Relaxed structures from a DFT study of V on Si's site at the Si core of the 90° Shockley partial in SiC (F-43m)

They can include metastable forms and reference structures, such as a clean host or a free molecule. Learned potentials proposed many of the starting structures, and made any amorphous part.

The defect in the dipole's cell (C288Si287V, net moment 1 μB), relaxed in r2SCAN:
576
Lattice="15.0888 -15.1411 0.0158 16.9147 15.1411 -0.0209 0 0 12.3218" pbc="T T T"
C 8.443 -7.882 0.016
Si 15.609 -7.254 0.006
C 15.644 -5.363 0.005
C 20.928 -5.382 0.006
Si 22.7 -4.787 0.023
Si 6.599 -4.7 0.009
Si 17.432 -4.734 0.003
C 22.753 -2.901 0.024
C 27.846 -2.915 0.007
C 6.521 -2.812 0.003
C 17.538 -2.845 0.001
Si 2.878 -2.195 0.008
Si 14.031 -2.196 0.002
C 2.631 -0.306 0.018
C 14.29 -0.312 0.002
Si 6.048 0.371 0.036
C 16.277 2.212 -0.002
C 27.269 2.158 0.004
C 11.071 2.348 0
Si 18.079 2.843 -0.005
Si 29.045 2.83 -0.008
Si 12.824 2.9 0.003
C 18.153 4.734 0.001
C 23.549 4.682 0.028
C 12.868 4.766 0.008
Si 25.352 5.331 0.004
Si 9.345 5.392 -0.008
Si 14.63 5.379 0.004
Si 19.95 5.354 0.004
C 9.341 7.246 0
C 14.637 7.257 0.006
C 19.966 7.253 0.002
Si 11.105 7.854 0.021
Si 16.401 7.889 0
Si 21.755 7.886 0.006
C 11.082 9.717 0.048
C 16.364 9.776 -0.005
C 21.729 9.787 -0.005
Si 12.828 10.357 0.005
Si 18.128 10.411 -0.008
C 18.033 12.3 -0.017
Si 14.471 12.909 -0.019
Si 10.901 0.505 0.127
Si 23.544 2.756 0.065
Si 24.523 -2.323 0.17
C 25.057 -0.499 0.606
Si 8.802 0.508 1.227
C 26.591 -0.492 1.315
C 13.054 -12.935 1.544
Si 14.816 -12.295 1.547
C 14.739 -10.406 1.547
C 20.03 -10.363 1.533
Si 16.507 -9.771 1.546
C 11.13 -7.886 1.546
C 16.492 -7.884 1.545
C 21.775 -7.878 1.542
Si 12.93 -7.253 1.547
Si 18.263 -7.252 1.544
C 12.965 -5.351 1.547
C 18.292 -5.369 1.544
C 7.55 -5.299 1.546
Si 20.067 -4.754 1.546
Si 9.37 -4.668 1.515
Si 14.772 -4.729 1.546
C 20.149 -2.869 1.54
C 14.878 -2.835 1.547
C 9.418 -2.747 1.465
Si 11.337 -2.153 1.529
Si 16.696 -2.204 1.539
C 22.171 -0.382 1.489
C 16.935 -0.318 1.525
Si 18.761 0.311 1.498
Si 30.176 0.313 1.507
C 3.258 2.231 1.533
C 13.648 2.221 1.543
C 18.961 2.199 1.528
C 8.45 2.325 1.484
Si 20.795 2.804 1.533
Si 4.98 2.909 1.52
Si 15.426 2.851 1.541
Si 10.202 2.951 1.533
C 15.496 4.738 1.543
C 20.847 4.709 1.542
C 26.244 4.667 1.538
C 10.221 4.798 1.543
Si 6.696 5.407 1.514
Si 11.99 5.383 1.547
Si 17.275 5.369 1.541
C 17.291 7.26 1.541
C 22.667 7.252 1.548
Si 13.748 7.874 1.548
Si 19.071 7.891 1.54
C 13.714 9.751 1.548
C 19.04 9.787 1.535
Si 15.463 10.396 1.536
Si 20.82 10.43 1.534
C 15.371 12.282 1.522
Si 17.11 12.931 1.521
C 16.892 14.822 1.511
Si 11.132 -9.804 1.551
Si 23.546 -7.291 1.552
Si 7.545 -7.232 1.558
C 23.542 -5.443 1.56
Si 25.292 -4.837 1.626
C 3.823 -2.815 1.554
Si 21.924 -2.272 1.554
Si 26.965 -2.328 1.554
Si 5.607 -2.141 1.564
C 5.308 -0.256 1.614
C 11.746 -0.296 1.584
Si 3.472 0.345 1.563
Si 13.496 0.331 1.556
Si 26.27 2.727 1.551
Si 22.654 5.328 1.567
C 11.989 7.246 1.558
C 25.263 -2.993 1.715
C 24.384 2.108 1.656
Si 23.92 0.232 1.869
C 9.118 -0.277 2.929
Si 8.607 -2.104 3.03
C 29.279 -0.335 3.008
Si 21.34 0.268 3.019
Si 27.402 0.265 2.962
Si 7.577 2.954 3.023
C 7.579 4.807 3.048
C 15.713 -12.926 3.087
Si 17.463 -12.285 3.091
C 12.051 -10.422 3.087
C 17.394 -10.401 3.087
Si 13.835 -9.782 3.086
Si 19.149 -9.758 3.083
C 8.443 -7.885 3.095
C 13.824 -7.886 3.086
C 19.131 -7.886 3.084
Si 15.608 -7.256 3.085
Si 20.895 -7.272 3.083
Si 10.238 -7.234 3.085
C 15.645 -5.365 3.085
C 20.903 -5.415 3.087
C 10.259 -5.308 3.075
Si 22.669 -4.845 3.093
Si 12.081 -4.704 3.088
Si 17.432 -4.735 3.084
Si 6.653 -4.637 3.091
C 22.676 -3.019 3.09
C 27.848 -2.902 3.101
C 12.166 -2.805 3.097
C 17.534 -2.847 3.081
C 6.648 -2.665 3.088
Si 2.864 -2.198 3.086
Si 14.025 -2.19 3.091
Si 19.325 -2.224 3.078
C 2.614 -0.307 3.084
C 14.296 -0.307 3.108
C 19.545 -0.335 3.057
Si 0.819 0.323 3.068
Si 16.104 0.324 3.084
Si 10.879 0.35 3.102
C 11.02 2.24 3.066
C 16.286 2.212 3.078
C 21.658 2.157 3.096
C 27.244 2.164 3.063
C 5.821 2.355 3.069
Si 18.087 2.841 3.073
Si 29.033 2.819 3.059
Si 12.793 2.857 3.079
C 12.848 4.737 3.085
C 18.16 4.735 3.078
C 23.546 4.681 3.128
Si 25.352 5.327 3.086
Si 9.342 5.403 3.077
Si 14.619 5.364 3.083
Si 19.957 5.358 3.082
C 14.629 7.246 3.086
C 9.338 7.255 3.084
C 19.977 7.264 3.079
Si 11.107 7.849 3.103
Si 16.396 7.883 3.081
Si 21.772 7.905 3.084
C 11.091 9.701 3.13
C 16.359 9.77 3.076
C 21.763 9.829 3.074
Si 12.827 10.359 3.094
Si 18.123 10.406 3.072
C 18.023 12.295 3.062
Si 14.465 12.917 3.054
Si 6.009 0.503 3.206
Si 23.533 2.757 3.185
Si 24.357 -2.347 3.267
C 23.844 -0.513 3.732
Si 8.103 0.513 4.25
C 22.304 -0.502 4.405
C 26.734 -0.38 4.547
C 13.037 -12.938 4.621
Si 14.808 -12.3 4.626
C 14.734 -10.409 4.628
C 20.029 -10.363 4.632
Si 11.15 -9.782 4.629
Si 16.504 -9.774 4.627
C 11.141 -7.875 4.624
C 16.488 -7.887 4.627
C 21.777 -7.878 4.624
Si 18.259 -7.255 4.625
Si 23.546 -7.282 4.639
Si 7.544 -7.233 4.635
Si 12.936 -7.248 4.626
C 12.971 -5.351 4.624
C 18.287 -5.376 4.625
C 23.544 -5.427 4.646
C 7.55 -5.302 4.631
Si 20.06 -4.767 4.625
Si 9.366 -4.666 4.625
Si 14.775 -4.729 4.625
C 20.135 -2.893 4.622
C 3.805 -2.832 4.62
C 14.884 -2.839 4.626
C 9.405 -2.737 4.624
Si 21.906 -2.329 4.612
Si 26.96 -2.272 4.631
Si 16.697 -2.204 4.622
Si 5.572 -2.145 4.622
C 16.936 -0.318 4.622
Si 3.413 0.335 4.64
Si 13.444 0.34 4.648
Si 18.741 0.315 4.603
Si 30.151 0.309 4.569
C 3.252 2.229 4.62
C 13.64 2.223 4.622
C 18.949 2.205 4.617
C 8.437 2.322 4.554
Si 15.425 2.848 4.618
Si 20.775 2.819 4.621
Si 26.34 2.807 4.636
Si 4.977 2.91 4.619
Si 10.194 2.905 4.601
C 15.494 4.736 4.622
C 20.84 4.72 4.627
C 26.28 4.711 4.621
C 10.215 4.77 4.611
Si 22.647 5.34 4.648
Si 6.697 5.404 4.598
Si 11.984 5.372 4.627
Si 17.275 5.365 4.619
C 11.987 7.237 4.639
C 17.289 7.256 4.62
C 22.664 7.258 4.629
Si 13.747 7.868 4.627
Si 19.069 7.886 4.619
C 13.716 9.742 4.627
C 19.036 9.78 4.612
Si 15.461 10.396 4.615
Si 20.814 10.421 4.612
C 15.368 12.286 4.601
Si 17.108 12.931 4.6
C 16.885 14.824 4.581
Si 25.301 -4.825 4.684
C 25.278 -2.974 4.74
Si 11.299 -2.153 4.653
C 5.157 -0.283 4.669
C 11.597 -0.27 4.693
C 24.558 2.142 4.741
Si 24.989 0.259 4.953
C 7.809 -0.291 5.945
Si 21.513 0.259 6.049
Si 8.314 -2.143 6.09
C 19.633 -0.338 6.103
C 29.361 -0.339 6.125
Si 27.567 0.264 6.081
C 21.69 2.157 6.138
C 5.874 2.255 6.141
Si 7.588 2.938 6.104
C 7.578 4.792 6.13
Si 9.344 5.389 6.15
C 18.028 12.297 6.143
Si 14.47 12.908 6.142
C 15.708 -12.927 6.168
Si 17.458 -12.285 6.17
C 12.055 -10.415 6.171
C 17.395 -10.398 6.168
Si 13.837 -9.778 6.17
Si 19.149 -9.744 6.165
C 8.443 -7.883 6.176
C 13.823 -7.882 6.168
C 19.137 -7.87 6.165
Si 15.608 -7.254 6.168
Si 20.907 -7.256 6.165
Si 10.242 -7.243 6.164
C 15.644 -5.363 6.167
C 20.927 -5.382 6.169
C 10.272 -5.332 6.152
Si 22.7 -4.787 6.184
Si 6.598 -4.699 6.168
Si 12.089 -4.714 6.164
Si 17.432 -4.734 6.165
C 22.753 -2.901 6.185
C 27.845 -2.916 6.168
C 6.52 -2.809 6.16
C 12.191 -2.821 6.166
C 17.538 -2.845 6.163
Si 2.871 -2.197 6.168
Si 14.031 -2.196 6.166
Si 19.336 -2.221 6.154
C 2.61 -0.31 6.186
C 14.291 -0.313 6.17
Si 0.808 0.321 6.161
Si 16.091 0.324 6.155
Si 6.04 0.358 6.164
C 16.278 2.212 6.16
C 27.268 2.158 6.166
C 11.077 2.352 6.154
Si 18.08 2.843 6.156
Si 23.544 2.756 6.226
Si 29.044 2.83 6.154
Si 12.827 2.902 6.161
C 18.154 4.733 6.162
C 23.549 4.682 6.189
C 12.869 4.768 6.167
Si 25.352 5.33 6.164
Si 14.63 5.38 6.164
Si 19.95 5.354 6.165
C 9.34 7.244 6.159
C 14.636 7.257 6.167
C 19.966 7.252 6.162
Si 11.104 7.853 6.181
Si 16.4 7.888 6.16
Si 21.755 7.886 6.166
C 11.081 9.716 6.208
C 16.362 9.775 6.156
C 21.729 9.787 6.155
Si 12.827 10.356 6.166
Si 18.126 10.409 6.152
Si 24.523 -2.324 6.331
Si 10.918 0.506 6.28
C 25.056 -0.5 6.766
Si 8.812 0.51 7.276
C 26.59 -0.493 7.476
C 9.398 -2.745 7.607
C 8.456 2.32 7.619
C 13.053 -12.935 7.707
Si 14.815 -12.295 7.71
C 14.739 -10.406 7.709
C 20.033 -10.371 7.693
Si 11.132 -9.804 7.713
Si 16.507 -9.772 7.709
C 11.13 -7.886 7.709
C 16.492 -7.885 7.707
C 21.777 -7.886 7.702
Si 12.93 -7.253 7.709
Si 18.262 -7.252 7.707
Si 23.546 -7.294 7.713
Si 7.543 -7.235 7.718
C 12.965 -5.351 7.71
C 18.292 -5.37 7.706
C 23.542 -5.446 7.721
C 7.546 -5.305 7.705
Si 20.067 -4.754 7.708
Si 9.362 -4.669 7.668
Si 14.771 -4.729 7.708
C 20.149 -2.87 7.702
C 3.819 -2.819 7.712
C 14.878 -2.836 7.71
Si 21.924 -2.273 7.715
Si 26.965 -2.329 7.715
Si 5.601 -2.153 7.717
Si 16.696 -2.204 7.702
Si 11.325 -2.147 7.69
C 22.171 -0.382 7.65
C 5.318 -0.268 7.749
C 16.936 -0.318 7.689
Si 3.477 0.341 7.715
Si 13.49 0.333 7.723
Si 18.761 0.311 7.66
Si 30.175 0.312 7.671
C 3.261 2.227 7.69
C 13.646 2.223 7.704
C 18.96 2.199 7.69
Si 26.269 2.727 7.712
Si 20.795 2.804 7.694
Si 4.985 2.9 7.674
Si 15.425 2.851 7.703
Si 10.201 2.954 7.684
C 15.496 4.738 7.704
C 20.846 4.708 7.703
C 26.244 4.666 7.699
C 10.221 4.8 7.7
Si 22.653 5.327 7.728
Si 6.7 5.396 7.675
Si 11.99 5.384 7.706
Si 17.275 5.368 7.702
C 11.989 7.246 7.718
C 22.666 7.25 7.709
C 17.29 7.259 7.701
Si 13.748 7.875 7.708
Si 19.07 7.89 7.7
C 13.714 9.751 7.71
C 19.038 9.785 7.695
Si 15.463 10.396 7.697
Si 20.817 10.427 7.694
C 15.371 12.282 7.684
Si 17.109 12.931 7.683
C 16.889 14.822 7.678
Si 25.291 -4.838 7.787
C 11.736 -0.289 7.752
C 24.384 2.107 7.817
C 25.263 -2.995 7.876
Si 23.92 0.232 8.03
C 9.065 -0.298 8.954
Si 27.402 0.265 9.123
C 15.718 -12.926 9.248
C 12.051 -10.422 9.249
C 17.397 -10.403 9.247
Si 13.835 -9.782 9.248
Si 19.153 -9.764 9.243
C 13.823 -7.886 9.247
C 19.133 -7.89 9.245
Si 15.608 -7.256 9.247
Si 20.897 -7.277 9.243
Si 10.235 -7.231 9.246
C 15.645 -5.366 9.246
C 20.904 -5.418 9.247
C 10.254 -5.3 9.233
Si 12.078 -4.702 9.248
Si 17.432 -4.736 9.245
Si 6.646 -4.649 9.249
C 17.535 -2.848 9.242
C 6.634 -2.69 9.242
Si 2.869 -2.198 9.247
Si 19.325 -2.224 9.239
Si 8.569 -2.12 9.175
C 2.632 -0.307 9.246
C 19.546 -0.335 9.218
C 29.279 -0.336 9.171
Si 0.827 0.323 9.23
Si 16.102 0.324 9.246
Si 21.34 0.268 9.18
C 16.284 2.212 9.24
C 27.244 2.164 9.225
C 5.829 2.334 9.219
C 11.014 2.255 9.225
Si 18.086 2.841 9.235
Si 29.033 2.819 9.221
Si 7.585 2.912 9.188
Si 12.79 2.862 9.238
C 12.849 4.741 9.246
C 18.159 4.735 9.239
C 7.584 4.785 9.206
Si 25.352 5.327 9.247
Si 9.342 5.397 9.238
Si 14.62 5.366 9.244
Si 19.956 5.357 9.243
C 14.63 7.247 9.246
C 9.338 7.252 9.245
C 19.975 7.262 9.24
Si 16.397 7.884 9.241
Si 21.769 7.901 9.245
C 16.36 9.771 9.237
C 21.758 9.823 9.235
Si 18.124 10.407 9.233
C 18.027 12.297 9.224
Si 14.465 12.917 9.216
Si 17.468 -12.287 9.25
C 8.441 -7.885 9.256
Si 22.669 -4.846 9.254
C 22.676 -3.02 9.251
C 27.848 -2.902 9.263
C 12.159 -2.802 9.256
Si 14.021 -2.19 9.251
C 14.292 -0.306 9.271
Si 10.844 0.373 9.256
Si 6.066 0.479 9.313
C 21.658 2.156 9.257
Si 23.533 2.757 9.346
C 23.546 4.681 9.289
Si 11.107 7.848 9.264
C 11.091 9.7 9.291
Si 12.827 10.359 9.255
Si 24.357 -2.348 9.428
C 23.844 -0.514 9.893
V 8.207 0.41 10.506
C 22.304 -0.502 10.565
C 26.733 -0.38 10.708
Si 30.154 0.31 10.729
C 8.445 2.36 10.738
C 16.891 14.824 10.741
C 13.04 -12.938 10.782
Si 14.81 -12.3 10.787
C 14.735 -10.409 10.789
C 20.035 -10.371 10.79
Si 11.15 -9.781 10.79
Si 16.505 -9.775 10.787
C 11.14 -7.872 10.784
C 16.489 -7.888 10.787
C 21.78 -7.884 10.783
Si 18.26 -7.256 10.784
Si 23.547 -7.284 10.8
Si 7.543 -7.234 10.797
Si 12.935 -7.247 10.786
C 12.97 -5.35 10.783
C 18.287 -5.377 10.785
C 23.544 -5.429 10.807
C 7.547 -5.304 10.791
Si 20.061 -4.768 10.785
Si 25.301 -4.826 10.845
Si 9.359 -4.661 10.786
Si 14.774 -4.729 10.785
C 20.135 -2.894 10.782
C 3.813 -2.827 10.782
C 14.883 -2.84 10.785
C 9.39 -2.719 10.784
Si 21.906 -2.329 10.773
Si 26.959 -2.272 10.792
Si 5.586 -2.15 10.782
Si 16.697 -2.204 10.782
Si 11.289 -2.149 10.809
C 5.221 -0.274 10.822
C 11.569 -0.265 10.847
C 16.937 -0.318 10.782
Si 3.446 0.34 10.794
Si 13.433 0.343 10.806
Si 18.741 0.315 10.764
C 3.262 2.229 10.779
C 13.634 2.224 10.783
C 18.948 2.205 10.778
Si 15.422 2.848 10.779
Si 20.775 2.819 10.782
Si 26.34 2.807 10.797
Si 4.989 2.9 10.776
Si 10.196 2.919 10.771
C 15.493 4.736 10.783
C 20.839 4.719 10.788
C 26.279 4.711 10.782
C 10.223 4.782 10.775
Si 22.647 5.34 10.809
Si 6.705 5.394 10.757
Si 11.988 5.378 10.789
Si 17.275 5.366 10.78
C 11.99 7.242 10.801
C 17.29 7.257 10.781
C 22.663 7.257 10.79
Si 13.749 7.871 10.788
Si 19.07 7.887 10.78
C 13.717 9.744 10.789
C 19.038 9.782 10.773
Si 15.463 10.398 10.776
Si 20.816 10.422 10.774
C 15.371 12.288 10.762
Si 17.111 12.932 10.761
C 25.278 -2.974 10.901
C 24.558 2.142 10.902
Si 24.988 0.259 11.114
Si 21.513 0.259 12.209
Si 27.568 0.264 12.241
C 15.712 -12.926 12.328
Si 17.462 -12.285 12.33
C 12.055 -10.414 12.331
C 17.397 -10.398 12.327
Si 13.837 -9.778 12.33
Si 19.151 -9.746 12.322
C 13.823 -7.882 12.328
C 19.138 -7.871 12.324
Si 20.908 -7.256 12.324
Si 10.241 -7.24 12.325
C 10.27 -5.326 12.312
Si 12.089 -4.713 12.322
C 12.19 -2.82 12.32
Si 8.321 -2.151 12.298
Si 19.337 -2.221 12.314
C 7.793 -0.336 12.304
C 19.633 -0.338 12.263
C 29.361 -0.339 12.285
Si 0.818 0.323 12.317
Si 16.091 0.324 12.313
C 21.69 2.157 12.299
C 5.874 2.262 12.315
Si 7.589 2.941 12.277
C 7.579 4.798 12.302
